According to r2SCAN+rVV10, a C atom (in C3H7O; bonded to H, O and 2 C) of reacted AlMe2(OiPr) (split into Al (on N), 2 × CH3 (on Si) and C3H7O (on Si)) on bare β-Si3N4(0001) (coverage 0.67 per nm²) (remark: the surface is metastable, as it has a lower form; other products may be lower) has a C–H bond length of 1.10 Å, a C–O bond length of 1.44 Å, a shortest C-C bond distance of 1.51 Å, a d_max(C–C) of 1.52 Å and a vertical position with respect to the top non-H surface atom prior to adsorption of 2.4 Å. According to HISS, interstitial H in amorphous In-Ga-O with an In/Ga atomic ratio of 3/1 (180-atom cell, configuration 7, Fermi energy at the conduction band edge, ½H2 reference) (remark: a learned potential made the glass; not checked against measurements; includes a lasting rearrangement of the glass) has a formation energy of a hydroxyl with two nearby trapped electrons at the most stable site in charge state -1 of 0.15 eV. At the ωB97M-V//ωB97X-D3(BJ) level, the gas-phase dissociation La(SiMe3)Cl2⁺ → LaCl2⁺ + SiMe3 (remark: not checked against measurements) shows an E_diss at 0 K of 1.38 eV. According to r2SCAN on HSE06 geometries, a Hg_Zr center in monoclinic ZrO2 (charge -1, spin 1/2, about C1 symmetry, nucleus: Zr with 7 O at 2.01 to 2.33 Å, 4.67 Å from the atom with the most spin) (remark: this charge is never the stable one; the isotropic part is numerically unsure by about 3 MHz; the isotropic part lacks core polarization; in a test radical the isotropic part was over 25% off the all-electron value) has a ⁹¹Zr Fermi contact term A_iso of -13.9 MHz. At the PBEsol on rescaled r2SCAN geometries level, a freestanding 1.23-nm-thick (001)-oriented thin film of PdSi (space group Pnma, #62) ([100] transport at 300 K, 16 atomic layers, two Si-terminated surfaces with an as-cut outer Si–Pd interlayer distance of 0.73 Å) (remark: not checked against measurements) shows a ballistic conductance per unit width for a Fermi level shift of -0.2 eV of 5.11 G₀/nm, a ballistic conductance per unit width for a Fermi level shift of -0.1 eV of 5.15 G₀/nm, a ballistic conductance per unit width for a Fermi level shift of +0.1 eV of 8.59 G₀/nm and a ballistic conductance per unit width for a Fermi level shift of +0.2 eV of 8.54 G₀/nm. At the CCSD(T)//ωB97X-D3(BJ) level, the gas-phase dissociative electron attachment e⁻ + PdCpF → PdCp + F⁻ (remark: not checked against measurements; a ground state's spin is unsure; a structure keeps a stray imaginary mode) shows a 0 K thermochemical threshold energy of 0.45 eV. According to rev-vdW-DF2, RhF6* + Si* → RhF5* + SiF* on Rh(111) predosed to 9.9 Si per nm² (1.01 nm² of surface per periodic cell) (remark: this method missed its lab check on clean surfaces' barriers; an adsorbed state may be short-lived; it may split as it lands; the surface itself rearranges; only an estimate, as no saddle converged) has an ETS − EIS, with the reactants adsorbed separately as the initial state of 0.67 eV. At the ωB97X-D3(BJ) level, the gas-phase ligand exchange ZrCl4 + SiF4 → ZrCl3F + SiClF3 shows a new Zr–F bond length in the first product of 1.88 Å, a Mayer bond index for the Zr-F bond formed in the first product of 0.98, a Hirshfeld charge of Zr in the first product of 0.74 e, a Si–Cl internuclear separation for the new bond in the second-listed product of 2.00 Å, a MBO(Si–Cl) for the new bond in the second product of 1.28 and a partial atomic charge of silicon in the second product (Hirshfeld method) of 0.59 e. At the harmonic transition-state theory on rev-vdW-DF2 level, the reaction Mo((CH3)3CN)2(N(CH3)2)2* → Mo(CH3C(CH2)(CH3)N)((CH3)3CN)(N(CH3)2)2* + H* on Si-terminated tetragonal MoSi2(112) precovered with 3.6 I per nm² (1.65 nm² cell) (remark: this method missed its lab check on clean surfaces' barriers; the barrier may be too high, as the path starts above the reactants' lowest state; any barrier to entering the layer is left out; may be too fast, as any rise to the separated fragments isn't counted) shows a log10(reaction probability per collision from the gas) at 300 °C, site blocking by the layer ignored of -5.3. At the HSE06 on r2SCAN geometries level, an O atom (bonded to 1 Ga and 2 Zn; 3.67 Å from the defect) at an O vacancy (charge 0; the missing O was bonded to 4 Zn; nearest metals Zn at 1.8 Å, Zn at 1.8 Å, Zn at 1.9 Å, Zn at 3.0 Å and Ga at 3.3 Å) in amorphous Ga-Zn oxide (Ga:Zn = 1:1) (remark: such values missed their lab check; a learned potential made the glass) shows a ¹⁷O quadrupole coupling constant (C_Q) of 5.23 MHz. According to HSE06, an O vacancy near the interface of amorphous SiO2 on amorphous InGaZnO4 (0.8 Å into the amorphous InGaZnO4 from interface 1) (remark: one site in one model; one charge is only metastable; includes a wider rearrangement of the stack; an unsure charge correction; a lower structure may be missing; this method missed its lab check) has an ε(+2/+1) − E_VBM, a-InGaZnO4 of 3.86 eV. At the r2SCAN+rVV10 level, monoclinic (P21/c) HfO2 with Y on 6.25% of the cation sites and V on 6.25% of the cation sites (stress-free, one quasi-random Hf28Y2V2O64 cell) shows an effective coordination number of oxygen of 3.2 and an average length of bonds to O of 2.095 Å. At the HSE06 level, Ge_Si-V_O in α-quartz SiO2 (spin magnetic moments of 0 and 1 μB in charge states 0 and -1, respectively) (remark: the same atoms are lower as another defect) shows an offset ΔQ of the potential energy curve minima for charge states 0 and -1 of 5.90 amu^½ Å and a largest shift in atomic position between the relaxed 0 and -1 charge states of 0.51 Å. At the r2SCAN with a full core hole level, an O atom (of a hydroxyl; neighbours Ga at 1.88 Å (which has 5 O), In at 2.59 Å (6 O); H at 0.968 Å; 0.97 Å from the defect) at interstitial H (charge +1; as a hydroxyl; nearest metals Ga at 2.4 Å, Zn at 2.6 Å, In at 3.0 Å, Ga at 3.1 Å and Zn at 3.3 Å) in amorphous In-Ga-Zn-O (In:Ga:Zn = 1:3:2) (1 eV line broadening, absolute energy scale set by the measured peak of ZnO) (remark: such values missed their lab check; a learned potential made the glass) shows a rising-edge energy at 0.25 Mb in the O K-edge absorption spectrum of 533.02 eV, an O K-edge absorption centroid position in the 528–548 eV window of 538.93 eV, an energy of the 1st of 2 peaks in the oxygen K-edge X-ray absorption spectrum of 536.2 eV and an O K-edge NEXAFS peak energy (2nd peak out of 2) of 538.3 eV. At the ωB97X-D3(BJ) level, the reactant complex of the gas-phase ligand exchange BCl3 + Si(CH3)3(N(CH3)2) → BCl2N(CH3)2 + SiCl(CH3)3 (spin multiplicity 1) shows an entropy minus the summed entropies of the isolated reactants, all at 1 bar and 298 K of -211.0 J/(mol K) and a sum of Hirshfeld atomic charges Σq over the fragment from reactant 1 of -0.35 e. According to RPBE on rescaled r2SCAN geometries, a single O atom inserted into amorphous Hf41Si11N48 (one model cell, saddle point controlling the easiest unbounded migration path, neighbouring Si (1.61 Å) and Hf (2.38, 2.43, 2.52 Å), no ZPE) (remark: not checked against measurements; an unconverged hop may be higher; for H in metallic glasses such barriers are mostly above the measured ones; a learned potential made the glass) has a permeation activation energy EP per atom relative to O2 gas in its triplet state of -1.94 eV and a diffusion energy barrier of 1.82 eV. At the rev-vdW-DF2 level, an ordered monolayer of the phosphonic acid C12H24F3O3P (R-PO(OH)2 → RPO3H* + ½ H2, R = 12,12,12-trifluorododecyl) on clean silver (111) surface (molecular coverage 3.47 nm⁻², 1 per periodic cell) (remark: this kind of calculation missed its lab check; such changes were mostly too negative) shows a work function difference (coated minus uncoated) of 0.66 eV. At the r2SCAN level, a defect pair of vanadium on the Si site and a missing C atom in 4H-SiC (space group P63mc, #186) (most stable geometry for each charge state) (remark: not checked against measurements) shows an Ω_rel for q = -1 with EF at the valence-band maximum of -1.1 Å³, a charge-state -1 relaxation volume, Fermi level pinned to the conduction band edge of -1.4 Å³, a formation energy shift per percent of tensile biaxial (001) strain, q = -1, at EF = EV of -123 meV/% and a dE_f/dε (uniaxial stress ∥ [100], tensile ε > 0, q = -1, EF = E_VBM) of -49 meV/%. According to transition-state theory on r2SCAN+rVV10, the reaction C2H5* + H* → C2H6(g) (recombinative desorption) at two top atoms that face each other across a trough (In-C2H5 and N-H) on otherwise clean InN(10-10) surface (cell cross-section 1.61 nm² parallel to the surface) (remark: this method missed its lab check on barriers) has a decadic logarithm of the kinetic constant in 1/s from the starting configuration of the reaction path at 400 °C of 1.8, a decadic logarithm of the kinetic constant in 1/s from the starting configuration of the reaction path at 550 °C of 3.8 and a decadic logarithm of the kinetic constant in 1/s from the starting configuration of the reaction path at 700 °C of 5.2. According to HSE06 on r2SCAN geometries, the Fd-3m silicon host with vanadium impurities at 3.12% occupancy of the Si site (1.5×10²¹ cm⁻³) (periodic dopants in charge state q = 0, undoped lattice parameters from r2SCAN, w/o SOC) (remark: not checked against measurements; its carriers are neither clearly free nor bound) has a shift of the lowest majority-spin component of the split CBM relative to the undoped CBM of 0.101 eV, a spectral weight of the lowest majority-spin level of the split conduction band minimum of 67 %, an energy shift upon doping of the second-lowest majority-spin level of the split conduction band minimum of 0.606 eV and a spectral weight of the second-lowest level into which the conduction band edge splits, majority spin of 19 %. According to ωB97X-D3(BJ), the reactant complex of the gas-phase abstraction Mo((CH3)3CN)2Cl2 + H → Mo(CH3C(CH2)(CH3)N)((CH3)3CN)Cl2 + H2 (total electron spin 1/2) has an entropy minus the summed entropies of the isolated reactants, all at 1 bar and 298 K of -65.5 J/(mol K), a sum of Hirshfeld atomic charges Σq over the fragment from reactant 1 of -0.03 e and a sum of atomic spin populations over the first reactant of 0.07. At the r2SCAN + a Boltzmann size-effect model level, Lu2Ni2Al (space group Immm) ((010) top surface, current along [100], single crystal with fully diffuse surfaces) (remark: not checked against measurements; its bulk resistivity comes from a calculation that missed its lab check) shows a resistivity of a 5 nm wide square wire at 295 K of 19.3 micro-ohm cm, a resistivity of a 10 nm wide square wire at 295 K of 14.9 micro-ohm cm and a resistivity of a 20 nm wide square wire at 295 K of 12.6 micro-ohm cm. According to optB86b-vdW on r2SCAN geometries, vacancy-mediated migration of Pd in ZrB2 (space group P6/mmm, #191) (substitutional on the Zr site, paired with V_Zr) (remark: not checked against measurements; activation energies built on it missed their lab check) has an activation energy for migration within the (001) plane of 4.42 eV, an Em (3D), upper bound of 7.90 eV and a highest saddle-point energy for solute jumps, relative to the most stable solute–vacancy pair of 1.20 eV. According to HSE06, a B_Be center in wurtzite BeO (M_tot = 1 μ_B at q = -2, M_tot = 0 μ_B at q = -3, metastable state at q = -2) (remark: one charge is never the lowest (negative U); one vibration describes it poorly; such barriers missed their lab check, and real ones can be far lower) has a classical e⁻ capture barrier (CCD curve crossing, q_initial = -2) of 0.41 eV and a Marcus activation energy for electron capture by the defect in charge state -2 of 0.06 eV. At the r2SCAN on r2SCAN+rVV10 geometries level, an F atom (bonded to C; one of 3 alike) of intact adsorbed CF3I on bare Cu(111) surface (areal coverage of 1.14 per square nanometer) shows a F Bader charge (ground state) of -0.65 e. At the transition-state theory with Eckart tunneling on ωB97M-V//ωB97X-D3(BJ) level, the gas-phase proton-transfer reaction Al(CH3)3 + CH3SH → Al(CH3S)(CH3)2 + CH4 (remark: this method missed its lab check on rates) shows a log10 of the reaction efficiency k/k_coll at 100 °C in the high-pressure limit of -7.8, a log10 of the reaction efficiency k/k_coll at 200 °C in the high-pressure limit of -7.2, a log10 of the reaction efficiency k/k_coll at 300 °C in the high-pressure limit of -6.8 and a log10 of the reaction efficiency k/k_coll at 400 °C in the high-pressure limit of -6.5. At the G0W0@ωB97X-D3(BJ)//ωB97X-D3(BJ) level, gaseous PtBr4 (name: platinum tetrabromide) (remark: not checked against measurements; a ground state's spin is unsure) shows a BE of occupied level 13 (levels counted from the highest, degeneracies grouped) of 13.8 eV, a BE of occupied level 14 (levels counted from the highest, degeneracies grouped) of 14.2 eV, a BE of occupied level 15 (levels counted from the highest, degeneracies grouped) of 14.5 eV, a BE of occupied level 16 (levels counted from the highest, degeneracies grouped) of 14.6 eV, a BE of occupied level 17 (levels counted from the highest, degeneracies grouped) of 14.7 eV and a BE of occupied level 18 (levels counted from the highest, degeneracies grouped) of 14.9 eV. At the r2SCAN level, Er-doped polar orthorhombic HfO2 (Pca2₁) with Er on 6.25% of cation sites and charge-compensating vacancies on 1.56% of O sites (ε = +2% (biaxial), (111) film, Hf30Er2O63 SQS supercell, uniform P reversal along the tetragonal-mediated path) (remark: the same calculation in r2SCAN+rVV10 missed its lab check; the tetragonal structure is distorted; real films switch at far lower fields) shows a forward intrinsic coercive field (maximum-slope estimate from the switching path) of 12.6 MV/cm and an ideal coercive field from the steepest point of the switching energy profile, backward of 10.6 MV/cm. At the r2SCAN with HSE06 band edges level, Pt on Ga's site in Ga7AlAs8 (space group F-43m) (an ordered alloy, on the 4a site with 4 As neighbours at a mean 2.46 Å) shows a ZPL position for hole capture by a center of charge -1 of 0.82 eV, a relaxation energy for hole capture in charge state -1 of 0.08 eV and a 300 K emission peak width (FWHM) for capture of a VBM hole by the -1 charge state of 0.15 eV. According to PBEsol ΔSCF on r2SCAN+rVV10 geometries, a Cl atom (in Cl5Si2; bonded to Si) of the adsorbed product of the step O-H* + Si2Cl6 → O-Si(SiCl3)Cl2* + HCl (SiCl3 = trichlorosilyl) on hydroxylated hexagonal La2O3(0001), with 10.0 OH per nm² (coverage 0.83 per nm²) (remark: not checked against measurements; one of several forms of this termination; the surface is metastable, as it has a lower form; the product may have lower forms; a little less sure, as it converged slowly) has a Cl 2p3/2 BE shift (reference: Cl attached to Si in Si2Cl6 vapor) of -4.50 eV. According to DD-PBE0 on HSE06 geometries, an Ag_Ge center in Ge (at the measured lattice, charge -2, spin 1/2, about Cs symmetry, nucleus: Ge with 3 Ge at 2.41 to 2.45 Å and 1 Ag at 2.43 Å, 3.95 Å from the atom with the most spin, mean of 2 alike) (remark: probably depends on the cell's size; sensitive to the k-mesh; the isotropic part lacks core polarization) has a ⁷³Ge Fermi contact hyperfine interaction of -17.3 MHz and a ⁷³Ge anisotropic hf coupling A_aniso (A∥ = A_iso + 2A_aniso) of -2.42 MHz. According to r2SCAN+rVV10, polar orthorhombic (Pca21) ZrO2 with C on 3.12% of the anion sites and compensating vacancies on 3.12% of the O sites (fully relaxed Zr32C2O60 supercell, single-domain, x_1 along the long axis and x_3 along P, with P referenced to fluorite) (remark: not checked against measurements) has an elastic modulus C11 of 356 GPa, an elastic modulus C22 of 397 GPa, an elastic modulus C33 of 395 GPa, an elastic modulus C23 of 136 GPa, an elastic modulus C13 of 114 GPa and an elastic modulus C12 of 143 GPa.